Calculations on PbCdTe2 (P212121) with r²SCAN+rVV10 yield an incompressibility of 33 GPa.
Calculations on Tl2Zr(BO3)2 (P-3) with r²SCAN+rVV10 yield an incompressibility of 36 GPa.